{"compound": "aqueous reaction HF + H13FSi9 (SMILES F[Si]12[SiH2][SiH]3[SiH2][SiH]([SiH2][SiH]1[SiH2]3)[SiH2]2) → H14F2Si9 (SMILES F[Si]1(F)[SiH2][SiH]2[SiH2][SiH2][SiH2][SiH]([SiH2]2)[SiH2]1)", "system": "1 M undissociated species in pure water, implicit solvent only", "method": "ωB97M-V/C-PCM//B3LYP-D4", "remark": "checked against only a few measurements", "reaction free energy at 25 °C [kJ mol⁻¹]": -104.7}
{"compound": "gaseous ZrCl(OEt)⁺", "system": "doublet, cation of: chloro(ethoxo)zirconium", "method": "ωB97X-D3(BJ)", "zero-point energy correction [eV]": 1.961}
{"compound": "bare monoclinic WO3(001)", "system": "ordered monolayer of the alcohol C8H18O (R-OH → RO* + H*, R = octyl, H* on a surface anion), 1.84 molecules per nm², 1 per cell", "method": "optB88-vdW on rev-vdW-DF2 geometries", "remark": "not checked against measurements; protons moved, so the layer isn't quite the equation's product", "reaction energy per molecule relative to the uncoated surface and gas-phase molecules (negative = favorable) [eV]": -2.10}
{"compound": "non-crystalline Ga-Zn oxide of metal composition Ga:Zn = 5:1", "system": "O atom (bonded to 2 Ga and 1 Zn; 3.78 Å from the defect) at interstitial H (charge +1; as a hydroxyl; nearest metals Ga at 2.5 Å, Ga at 2.5 Å, Zn at 2.6 Å, Zn at 2.9 Å and Ga at 3.1 Å)", "method": "HSE06 on r2SCAN geometries", "remark": "such values missed their lab check; a learned potential made the glass", "¹⁷O quadrupolar coupling constant C_Q [MHz]": 5.55}
{"compound": "InGaZnO4", "space_group": "P2/m, #10", "system": "substitutional Au on the Ga site, ordered cation sublattice, most stable configuration taken separately for each charge state", "method": "DD-r2SCAN", "remark": "the supercell may bias an open shell's anisotropy; not checked against measurements", "biaxial strain coefficient of the formation energy ((001) plane, tensile strain positive) in charge state -1, Fermi energy at the valence-band maximum [meV/%]": -215, "first derivative of the defect formation energy with respect to tensile strain, [100] uniaxial stress, q = -1, Fermi level pinned at the top of the valence band [meV/%]": -23}
{"compound": "α-cristobalite SiO2(101) surface with 4.9 single silanol groups per nm²", "system": "C atom (in CH3O3S; bonded to 3 H and S) of the adsorbed product of the step OH* + MeSO3H → O3SMe* + H2O, coverage = 0.61/nm2", "method": "r2SCAN+rVV10", "remark": "the product may have lower forms", "d_C-H [angstrom]": 1.09, "d_C-S [angstrom]": 1.76, "vertical offset Δz from the highest non-H atom of the pre-adsorption surface [angstrom]": 2.1}
{"compound": "HfO2(-111) (monoclinic, hydroxylated, terminal OH 2.3/nm², bridging OH 2.3/nm²)", "system": "band of the bend of OH bonded to two Hf (the 4th highest in wavenumber of 4 such; one mode per cell) at the reacting site after the step O-H* + SiMe3(NMe2) → O-SiMe3* + HNMe2, cell area 1.3 nm²", "method": "r2SCAN+rVV10", "remark": "not checked against measurements; the product may have lower forms", "IIR per cell (E ⊥ surface) [km/mol]": 32}
{"compound": "gaseous AlH(OH)2", "system": "name: hydridodihydroxoaluminium", "method": "ωB97M-V//ωB97X-D3(BJ)", "remark": "not checked against measurements", "VIE [eV]": 11.70}